{"formula": "Ba2CrNpO6", "sg": "Fm-3m, #225", "case": "neptunium-237 Mössbauer spectra", "xc": "DFT-r2SCAN", "Np isomer shift relative to NpAl2 [mm/s]": -38}
{"formula": "CsCu2I3", "sg": "Cmcm, #63", "xc": "r2SCAN+rVV10 shifted to the HSE06 gap", "threshold energy for direct absorption of 1 per micrometer [eV]": 3.70, "theoretical E_onset − Eg [eV]": 0.47, "threshold energy for direct absorption of 10 per micrometer [eV]": 4.28, "linear absorption coefficient (direct transitions, 589 nm) [per μm]": 0.00, "ideal solar cell efficiency for a 0.5 μm thick absorber with direct absorption only [%]": 1.3}
{"formula": "calcium orthostannate", "sg": "Cmce, #64", "xc": "DFT-r2SCAN", "electron mass parallel to the a-axis [m0]": 0.38, "electron m* (∥ c) [m0]": 0.42, "effective electron mass in the b direction [m0]": 0.55}
{"formula": "C17H8Br2O3", "sg": "C2/c, #15", "xc": "DFT-HSE06", "theoretical Eg^dir [eV]": 2.92, "theoretical Eg (with SOC) [eV]": 2.92}